Computed values

Task: estimate the HSE06 on r2SCAN geometries result for an O atom (bonded to 4 In; 3.13 Å from the defect) at interstitial H (charge +1; as a hydroxyl; nearest metals In at 2.6 Å, In at 2.7 Å, In at 2.8 Å, In at 2.9 Å and In at 2.9 Å) in a-In2O3 (remark: such values missed their lab check; a learned potential made the glass; the sign means little, as η is near 1).
Answer: NQCC C_Q for ¹⁷O -1.82 MHz

Q: What does LAK on r2SCAN geometries give for an O atom (bonded to 3 In; to 4 In without the defect; 2.37 Å from the defect) (the lower in coupling of 2 such) at interstitial H (charge -1; as a hydroxyl; nearest metals In at 2.4 Å, In at 2.6 Å, In at 2.8 Å, In at 2.8 Å and In at 3.5 Å) in amorphous In-Ga oxide (In:Ga = 3:1) (remark: such values missed their lab check; a learned potential made the glass; it may ionize in a larger cell; metals trap two of the electrons, and in HSE06 such forms are almost never as stable as charge +1; includes a lasting rearrangement of the glass)?
A: The NQCC C_Q for ¹⁷O is 3.77 MHz.

Task: estimate the LAK on r2SCAN geometries result for an O atom (bonded to 1 In and 2 Ga; 3.55 Å from the defect) at interstitial H (charge +1; as a hydroxyl; nearest metals Ga at 2.5 Å, Ga at 2.6 Å, In at 2.8 Å, Ga at 2.8 Å and In at 2.9 Å) in amorphous In-Ga oxide (In:Ga = 1:5) (remark: such values missed their lab check; a learned potential made the glass).
Answer: NQCC C_Q for ¹⁷O 5.25 MHz

Q: What does r²SCAN give for an O atom (bonded to 4 Zn; 2.98 Å from the defect) at an O vacancy (charge 0; the missing O was bonded to 4 Zn; nearest metals Zn at 1.5 Å, Zn at 1.5 Å, Zn at 1.9 Å, Zn at 2.4 Å and Zn at 3.4 Å) in non-crystalline Ga-Zn oxide of metal composition Ga:Zn = 1:5 (remark: such values missed their lab check; a learned potential made the glass)?
A: The NQCC C_Q for ¹⁷O is -1.85 MHz and the EFG tensor asymmetry is 0.51.

Task: estimate the LAK on r2SCAN geometries result for an O atom (bonded to 4 In; 2.63 Å from the defect) at interstitial H (charge +1; as a hydroxyl; nearest metals In at 2.8 Å, In at 2.9 Å, In at 2.9 Å, In at 3.0 Å and In at 3.0 Å) in a-In–Ga–Zn–O with cation ratio In:Ga:Zn = 10:1:1 (remark: such values missed their lab check; a learned potential made the glass; includes a lasting rearrangement of the glass).
Answer: NQCC C_Q for ¹⁷O 1.16 MHz

Task: estimate the r²SCAN result for an O atom (bonded to 3 In; 3.25 Å from the defect) at an O vacancy with one H 3.7 Å away (charge -1; as H on metal; the missing O was bonded to 4 In; the metals nearest to the vacant site are Ga at 1.7 Å, In at 1.7 Å, In at 1.8 Å, In at 3.2 Å and Zn at 3.6 Å) in a-In–Ga–Zn–O with cation ratio In:Ga:Zn = 4:1:1 (remark: such values missed their lab check; a learned potential made the glass; it may ionize in a larger cell; metals trap two of the electrons, and in HSE06 such forms are almost never as stable as charge +1).
Answer: NQCC C_Q for ¹⁷O 5.06 MHz and EFG tensor asymmetry 0.59

Q: What does HSE06 on r2SCAN geometries give for an O atom (neighbours Ga at 1.90 Å (which has 5 O), Ga at 1.98 Å (4 O), In at 2.11 Å (5 O), Zn at 2.20 Å (5 O); 2.47 Å from the defect) at an O vacancy (charge 0; the missing O was bonded to 2 In and 2 Ga; nearest metals Ga at 1.6 Å, In at 1.8 Å, In at 2.5 Å, Ga at 2.8 Å and Zn at 2.9 Å) in a-In–Ga–Zn–O with cation ratio In:Ga:Zn = 2:3:1 (remark: such values missed their lab check; a learned potential made the glass)?
A: The NQCC C_Q for ¹⁷O is 4.94 MHz and the EFG tensor asymmetry is 0.67.

Q: What does LAK on r2SCAN geometries give for an O atom (bonded to 3 In and 1 Zn; 2.97 Å from the defect) at an O vacancy holding two H (charge +2; as one H on metal and a hydroxyl; the missing O was bonded to 2 In and 1 Ga; nearest metals Ga at 1.7 Å, In at 2.3 Å, In at 2.9 Å, In at 3.3 Å and Zn at 3.4 Å) in a-In–Ga–Zn–O with cation ratio In:Ga:Zn = 3:1:1 (remark: such values missed their lab check; a learned potential made the glass; includes a lasting rearrangement of the glass)?
A: The NQCC C_Q for ¹⁷O is -3.97 MHz.